Calculated properties

| Formula | Space group | Theory | Remark | top zone-centre optical mode [cm^-1] |
|---|---|---|---|---|
| triclinic Ta₁₀Nb₃ | P1̄ | PBEsol | without LO-TO splitting | 189 |
| MoPt8 | I4/mmm | MEAM (force field) | without LO-TO splitting | 186 |